binary-encounter-Bethe (BEB) theory on G0W0 levels//ωB97X-D3(BJ) predicts that gaseous SbO2(OH) (name: hydroxodioxoantimony) (remark: this method missed its lab check) has a peak value of the total electron ionisation cross-section Q$_{ion}$ of 8.91 Å².